Computed values

According to rev-vdW-DF2, the band of the antisymmetric Hf-Cl stretch of Cl bonded to Hf (2 modes per cell) at the reacting site after the step Si-H* + HfCl4 → Si-HfCl3* + HCl on dimerized Si(100) slab (2×1 reconstruction, one terminal H per dimer atom) (cell area 1.2 nm²) (remark: the product may have lower forms) has a harmonic wavenumber (intensity-weighted mean) of 386 cm-1.